DFT results

## BuNH2 adsorbed on hydroxylated α-Al2O3(0001), with 15.3 bridging OH per nm², coverage 0.73 per nm², intact
HSE06-D3//r2SCAN+rVV10 results
remark: not checked against measurements
adsorption energy (negative if bound): -0.80 eV

## product complex of the gas-phase ligand exchange Ru(acac)2(CO)2 + SiH2Cl2 → Ru(acac)Cl(CO)2 + SiH2ClOC(CH3)(CHC(CH3)(O)), singlet; acac: acetylacetonate
ωB97M-V//ωB97X-D3(BJ) results
remark: not checked against measurements
enthalpy change from the free reactants at 298 K: -41.8 kJ mol⁻¹

## zinc-blende GaAs, nearest-neighbor Si_Ga–Si_As pair, charge 0, C3v symmetry, local vibrational mode: the 2nd highest of 4, 2-fold degenerate
DFT-r2SCAN results
kinetic energy distribution (KED) fraction for one of the two Si atoms in the defect: 0.69
mode kinetic energy fraction on the second of the defect's two Si atoms: 0.12
squared amplitude of the normalized mass-weighted eigenvector on a Ga atom 2.40 Å from the defect Si, largest of 3 such values: 0.05
fraction of the mode's kinetic energy on a Ga atom 2.40 Å from the defect's Si atom (2nd largest fraction among 3 such atoms): 0.05
mode KE fraction on one Ga at 2.40 Å from defect Si (3rd highest of 3 values): 0.05

## aqueous species Ru(C2H8N2)2(H2O)2³⁺, octahedral, doublet, ligand bound by 4 amine N; ligand, in any protonation state: ethylenediamine
ωB97M-V/SMD//B3LYP-D4 with no outer waters results
lowest Wiberg bond order from Ru to the ligand's amine N: 0.40
highest Wiberg bond order from Ru to the ligand's amine N: 0.49
Ru–OH₂ bond order (Wiberg): 0.32

## gas-phase dissociation Co(MeCp)H → Co(MeCp) + H
r2SCAN-D4//ωB97X-D3(BJ) results
remark: not checked against measurements
bond dissociation energy at 0 K: 3.08 eV

## lone Ir adatom on an Mg-doped Ir(111) surface (1/4 of top-layer sites substituted)
transition-state theory on PBEsol with r2SCAN+rVV10's prefactor results
remark: not checked against measurements; the added element's arrangement is assumed
per-path rate constant for hopping in the lowest-barrier direction at 25 °C: 9.2e-12 s⁻¹
per-path rate constant for hopping in the lowest-barrier direction at 100 °C: 4.7e-07 s⁻¹
per-path rate constant for hopping in the lowest-barrier direction at 250 °C: 0.11 s⁻¹
per-path rate constant for hopping in the lowest-barrier direction at 400 °C: 100 s⁻¹

## amorphous Si3N4 bearing 4.3 NH2 groups and 4.3 NH groups per square nanometer, surface Si atom (bonded to 3 N, and to N of the adsorbate; 1.3 Å below the adsorbate-free surface's top heavy atom) beside intact adsorbed Zr(NMe2)4, coverage 0.86 per nm²
HSE06 ΔSCF on r2SCAN+rVV10 geometries results
remark: its lab check passed, but had no case like this; one small patch, and a learned potential made the glass; the surface is metastable, as it has a lower form; partly dissociated, with a bond stretched by over 18%; a bond of the surface opens
Si 2p3/2 XPS binding energy referred to the vacuum level of the surface before adsorption and calibrated to a single measured peak: 106.02 eV
Si 2p3/2 core-level shift with respect to the substrate line: 0.75 eV

## the gas-phase dissociative electron attachment e⁻ + SiClBr3 → SiClBr2 + Br⁻
CCSD(T)//ωB97X-D3(BJ) results
remark: not checked against measurements
thermochemical threshold Eth(0 K): 0.54 eV